ordered InSb0.5As0.5 (#115), single aluminum impurity atom | r²SCAN+rVV10 (remark: it replaces In) | enthalpy of solution at saturation: 0.30 eV | relaxation volume ΔV_rel: -12.4 Å³ per solute atom
SrCu4Sn2 intermetallic (#140), single chromium impurity atom | DFT (r2SCAN) (remark: it replaces Cu) | enthalpy of solution at saturation: 0.63 eV | relaxation volume ΔV_rel: 7.0 Å³ per solute atom | μ_solute: 3.4 Bohr magnetons
TaFe2 (P63/mmc), dilute Sn solute | DFT (r2SCAN) (remark: it replaces Ta) | enthalpy of solution at saturation: 0.12 eV | relaxation volume ΔV_rel: 1.2 Å³ per solute atom
titanium boride (Ti3B4) (#71), single aluminum impurity atom | DFT (r2SCAN) (remark: it replaces Ti) | enthalpy of solution at saturation: 2.18 eV | relaxation volume ΔV_rel: -1.5 Å³ per solute atom
hafnium titanium nitride (Hf2TiN2) (#12), single copper impurity atom | DFT (r2SCAN) (remark: it replaces Ti) | enthalpy of solution at saturation: 2.12 eV | relaxation volume ΔV_rel: -1.2 Å³ per solute atom
titanium antimonide (Ti3Sb) (#223), single bismuth impurity atom | DFT (r2SCAN) (remark: it replaces Sb) | enthalpy of solution at saturation: 0.04 eV | relaxation volume ΔV_rel: 3.4 Å³ per solute atom
δ-tantalum(III) nitride (#225), dilute substitutional yttrium impurity at the tantalum site | DFT (r2SCAN) | enthalpy of solution at saturation: -1.01 eV | relaxation volume ΔV_rel: 10.4 Å³ per solute atom
tetragonal Mo5Si3 (I4/mcm), dilute Ba solute | DFT (r2SCAN) (remark: it replaces Mo) | enthalpy of solution at saturation: 6.43 eV | relaxation volume ΔV_rel: 16.5 Å³ per solute atom
Sb4Te3 (#166), single silicon impurity atom | r²SCAN+rVV10 (remark: it replaces Sb) | enthalpy of solution at saturation: 0.58 eV | relaxation volume ΔV_rel: -16.0 Å³ per solute atom
ScPd2Ga (Fm-3m), dilute Co solute | DFT (r2SCAN) (remark: it replaces Pd) | enthalpy of solution at saturation: 0.24 eV | relaxation volume ΔV_rel: -3.6 Å³ per solute atom | μ_solute: 1.7 Bohr magnetons
D019 WCo3 (P63/mmc), dilute Al solute | DFT (r2SCAN) (remark: it replaces Co) | enthalpy of solution at saturation: 0.73 eV | relaxation volume ΔV_rel: 2.7 Å³ per solute atom
magnesium nickel boride (MgNi3B2) (#181), dilute substitutional carbon impurity at the boron site | DFT (r2SCAN) | enthalpy of solution at saturation: 0.91 eV | relaxation volume ΔV_rel: -1.4 Å³ per solute atom
zirconium selenide (Zr3Se) (#62), single tellurium impurity atom | DFT (r2SCAN) (remark: it replaces Se) | enthalpy of solution at saturation: 0.27 eV | relaxation volume ΔV_rel: 9.0 Å³ per solute atom
barium iridium phosphide (BaIrP) (#198), single niobium impurity atom | DFT (r2SCAN) (remark: it replaces P) | enthalpy of solution at saturation: 2.72 eV | relaxation volume ΔV_rel: 15.2 Å³ per solute atom | μ_solute: 0.4 Bohr magnetons
barium titanium copper arsenide (BaTiCuAs2) (#119), single niobium impurity atom | DFT (r2SCAN) (remark: it replaces Ti) | enthalpy of solution at saturation: 0.65 eV | relaxation volume ΔV_rel: 1.8 Å³ per solute atom | μ_solute: 0.6 Bohr magnetons
B2 ruthenium monosilicide, single molybdenum impurity atom | DFT (r2SCAN) (remark: it replaces Ru) | enthalpy of solution at saturation: 0.41 eV | relaxation volume ΔV_rel: 1.8 Å³ per solute atom
C54 titanium disilicide (#70), single tellurium impurity atom | DFT (r2SCAN) (remark: it replaces Si) | enthalpy of solution at saturation: 1.69 eV | relaxation volume ΔV_rel: 9.9 Å³ per solute atom
NiAs-type PtBi (P63/mmc), dilute Zn solute | DFT (r2SCAN) (remark: it replaces Bi) | enthalpy of solution at saturation: 0.74 eV | relaxation volume ΔV_rel: -12.0 Å³ per solute atom
hexagonal Pd2Ge, single gold impurity atom | DFT (r2SCAN) (remark: it replaces Pd) | enthalpy of solution at saturation: 0.08 eV | relaxation volume ΔV_rel: 3.3 Å³ per solute atom
CrB-type VB (Cmcm), dilute Au solute | DFT (r2SCAN) (remark: it replaces V) | enthalpy of solution at saturation: 3.71 eV | relaxation volume ΔV_rel: 5.6 Å³ per solute atom
β-CoGa, single manganese impurity atom | DFT (r2SCAN) (remark: it replaces Ga) | enthalpy of solution at saturation: 0.24 eV | relaxation volume ΔV_rel: 0.5 Å³ per solute atom | μ_solute: 3.5 Bohr magnetons
TaRu3 (P-6m2), dilute Cu solute | DFT (r2SCAN) (remark: it replaces Ta) | enthalpy of solution at saturation: -1.34 eV | relaxation volume ΔV_rel: -6.6 Å³ per solute atom
SrRuO3 (R-3c), dilute Pt solute | DFT (r2SCAN) (remark: it replaces Ru) | enthalpy of solution at saturation: 0.96 eV | relaxation volume ΔV_rel: 2.1 Å³ per solute atom
CaAu3Ga intermetallic (#205), single tellurium impurity atom | DFT (r2SCAN) (remark: it replaces Au) | enthalpy of solution at saturation: 1.79 eV | relaxation volume ΔV_rel: 14.7 Å³ per solute atom
ZrSnTe (P4/nmm), dilute Pt solute | DFT (r2SCAN) (remark: it replaces Sn) | enthalpy of solution at saturation: 1.13 eV | relaxation volume ΔV_rel: -11.7 Å³ per solute atom
CoRu3 (P-6m2), dilute Mn solute | DFT (r2SCAN) (remark: it replaces Co) | enthalpy of solution at saturation: -0.01 eV | relaxation volume ΔV_rel: 2.6 Å³ per solute atom | μ_solute: -3.3 Bohr magnetons
dinickel phosphide (Ni2P) (#189), single copper impurity atom | DFT (r2SCAN) (remark: it replaces P) | enthalpy of solution at saturation: 0.29 eV | relaxation volume ΔV_rel: 0.2 Å³ per solute atom
nickel tantalum sulfide (Ni2Ta9S6) (#189), single aluminum impurity atom | DFT (r2SCAN) (remark: it replaces Ni) | enthalpy of solution at saturation: 0.75 eV | relaxation volume ΔV_rel: 3.7 Å³ per solute atom
TaW intermetallic (#227), single silicon impurity atom | DFT (r2SCAN) (remark: it replaces Ta) | enthalpy of solution at saturation: 1.87 eV | relaxation volume ΔV_rel: -4.1 Å³ per solute atom
strontium nickel germanide (SrNiGe3) (#107), single phosphorus impurity atom | DFT (r2SCAN) (remark: it replaces Ge) | enthalpy of solution at saturation: 0.41 eV | relaxation volume ΔV_rel: -3.9 Å³ per solute atom
DyNi2Ga3 (P6/mmm), dilute Si solute | DFT (r2SCAN) (remark: it replaces Ga) | enthalpy of solution at saturation: 0.55 eV | relaxation volume ΔV_rel: -2.8 Å³ per solute atom
hafnium tantalum carbide (Hf5TaC6) (#12), single aluminum impurity atom | DFT (r2SCAN) (remark: it replaces Hf) | enthalpy of solution at saturation: 1.71 eV | relaxation volume ΔV_rel: -4.1 Å³ per solute atom